DFT results

We ran r²SCAN with spin-orbit coupling on TlBi3O4I2 (space group #38) and found that its r2SCAN spin splitting at the valence band maximum is 14 meV, its r2SCAN spin splitting at the conduction band minimum is 117 meV, its r2SCAN Rashba coefficient α_R at the CBM is 1.28 eV Å, its fraction of the CBM spin texture along a single axis (r2SCAN) is 58 % and its overall single-axis fraction of the CBM spin texture (r2SCAN) is 58 %.